Q: What does MACE-MPA-0 (machine-learned potential) give for MnSi2 [I4/mcm]?
A: The volume is 13 Å³/atom.

Q: What does PBE give for mohite (Cu2S3Sn)?
A: The minimum distance between any two atoms is 2.307 Å.

Q: What does PBE give for PdPtS2Se2(0 1 0) surface [P21/c] (11.1 Å film) (remark: doubtful)?
A: The work function Φ is 5.1 eV.

Task: estimate the PBE+D3(BJ) result for a 2D sheet of S6Sn2Ti [C2/m] (1 layer).
Answer: valence band maximum below the vacuum level 6.4 eV

Q: What does revTPSS give for a neutral Hf antisite on the Zr site in HfSe3TeZr [P3m1] (24-atom cell)?
A: The mean density of states in a window of roughly ±0.4 eV centred on EF is 0.185 states/eV per atom.

Task: estimate the PBEsol result for Pb4Se3Te [Pm-3m].
Answer: volume 30 Å³/atom

Q: What does RPBE give for the (001) surface of Sr [Fm-3m] (15.0 Å film) (remark: doubtful: it includes the strain energy of another functional's geometry)?
A: The surface energy γ is 0.3 J/m².

Q: What does HSE06@PBE give for Al2AsP [P3m1]?
A: The calculated direct band gap is 2.684 eV.